{"compound": "Rh3OsB8", "space_group": "#38", "method": "SevenNet-l3i5 (machine-learned potential)", "lowest optical phonon at the zone centre (negative if imaginary) [cm⁻¹]": 134.7}